Calculated properties

Task: estimate the HSE06 on r2SCAN geometries result for the intrinsic stacking fault (ISF) on (111) in ZnSe in No. 216 (under 3% compressive strain along the plane's normal, counting the work against that constant stress, repeated every 44 Å) (remark: not checked against measurements; a shift away from the gap comes only from the repetition).
Answer: theoretical band gap narrowing -0.021 eV, valence band edge relative to the perfect crystal's -0.009 eV and conduction band edge relative to the perfect crystal's 0.012 eV